DFT results

[vdW-DF] NiC4N2H8O4 (space group No. 12), chlorine atom occupying an oxygen lattice site, on 1 of 8 sublattice sites (remark: doubtful: it includes the strain energy of another functional's geometry): substitution energy = 3.0 eV
[MACE-MPA-0 (machine-learned potential)] ZrNbCN (space group No. 25), oxygen atom occupying a nitrogen lattice site (next to 4 Nb and 2 Zr), on 1 of 8 sublattice sites: substitution energy = -1.4 eV
[r²SCAN+SOC] LaPdZn (space group No. 157), hafnium atom occupying a lanthanum lattice site, on 1 of 9 sublattice sites (remark: doubtful: it includes the strain energy of another functional's geometry): substitution energy = 1.0 eV
[vdW-DF-C09] HfV2MoO6 (space group No. 146), titanium atom occupying a vanadium lattice site (site 1 of 2), on 1 of 8 sublattice sites (remark: doubtful: it includes the strain energy of another functional's geometry): substitution energy = -1.1 eV